Simulation summary

| Compound | Case | Theory | Mean length of the bonds involved in the stretch [Å] |
|---|---|---|---|
| low-cristobalite SiO2(101) (single-silanol coverage: 4.9 nm⁻²) | band of the Si-O stretch of OH bonded to Si (mixed with the motion of the slab's own bonds; one mode per cell) at the reacting site before the step O-MoCl4* + H2S → O-MoCl3(SH)* + HCl (earlier: MoCl5 binds at O-H and loses Cl as HCl), slab model with a cell area of 1.6 nm² | rev-vdW-DF2 | 1.642 |